HSE06 gives a (110) film of IrRhZnSn (about 9 Å thick, with Co for the outermost Ir) a computed band gap of 0.00 eV.